DFT results

Compound & Space group & Theory & Remark & Result & measured \\
\hline
Cs3Co2O5 & Pm & r2SCAN+U & the magnetic order is undecided & highest magnetic moment on any atom 2.88 μ_B; saturation magnetic polarisation J_s 0.05 T; energy by which FM order is favored over the best competing order -266 meV per magnetic atom & - \\
CuNiF6 & R32 & r2SCAN+U & - & highest magnetic moment on any atom 1.51 μ_B; saturation magnetic polarisation J_s 0.13 T; energy by which FM order is favored over the best competing order -56 meV per magnetic atom & - \\
Li2NiO3 & Immm & r2SCAN meta-GGA & the magnetic order is undecided & highest magnetic moment on any atom 0.33 μ_B; saturation magnetic polarisation J_s 0.00 T; magnitude of the spin polarisation of the Fermi-level density of states 0.0 %; energy by which FM order is favored over the best competing order -1 meV per magnetic atom & - \\
Na3Ni2SbO6 & C2/m & DFT (PBE) & - & highest magnetic moment on any atom 1.54 μ_B; saturation magnetic polarisation J_s 0.00 T; energy by which FM order is favored over the best competing order -9 meV per magnetic atom & - \\
KVTcO5 & C2/c & r2SCAN meta-GGA & - & highest magnetic moment on any atom 1.28 μ_B; saturation magnetic polarisation J_s 0.00 T; energy by which FM order is favored over the best competing order -265.4 meV per magnetic atom & - \\
Rb2MnO3 & Cmcm & r2SCAN+U & - & highest magnetic moment on any atom 2.41 μ_B; saturation magnetic polarisation J_s 0.00 T; energy by which FM order is favored over the best competing order -12 meV per magnetic atom & - \\
TaNi3 & Pm-3m & r2SCAN meta-GGA & - & highest magnetic moment on any atom 0.16 μ_B; saturation magnetic polarisation J_s 0.19 T; magnitude of the spin polarisation of the Fermi-level density of states 65 %; energy by which FM order is favored over the best competing order 2 meV per magnetic atom & - \\
CuMoF4 & I41md & r2SCAN+U & - & highest magnetic moment on any atom 1.74 μ_B; saturation magnetic polarisation J_s 0.00 T; energy by which FM order is favored over the best competing order -7 meV per magnetic atom & - \\
CuReO4Cl & Pmmn & r2SCAN meta-GGA & - & highest magnetic moment on any atom 0.58 μ_B; saturation magnetic polarisation J_s 0.00 T & - \\
SrLaMn2O6 & Fm-3m & r2SCAN meta-GGA & - & highest magnetic moment on any atom 2.96 μ_B; saturation magnetic polarisation J_s 0.72 T; magnitude of the spin polarisation of the Fermi-level density of states 100 %; energy by which FM order is favored over the best competing order 18 meV per magnetic atom & - \\
tetragonal spinel Mn2FeO4 & - & r2SCAN meta-GGA & - & highest magnetic moment on any atom 3.57 μ_B; saturation magnetic polarisation J_s 0.62 T; magnitude of the spin polarisation of the Fermi-level density of states 100 %; energy by which FM order is favored over the best competing order -246 meV per magnetic atom & Mn2FeO4 (spinel): saturation moment per atom 0.221 μB \\
CoHfF6 & R-3 & r2SCAN+U & - & highest magnetic moment on any atom 2.66 μ_B; saturation magnetic polarisation J_s 0.00 T; energy by which FM order is favored over the best competing order -1 meV per magnetic atom & - \\